DFT results

| compound | case | theory | remark | ¹⁷O quadrupole coupling C_Q (eQV_zz/h) [MHz] |
|---|---|---|---|---|
| low-density a-InGaZnO4 model with ρ = 5.24 g·cm⁻³ | O atom (bonded to 2 In and 1 Zn at 1.90 to 2.09 Å), pristine structure from quench run 5 | HSE06 on r²SCAN geometries | such values missed their lab check; a learned potential made the glass | 4.72 |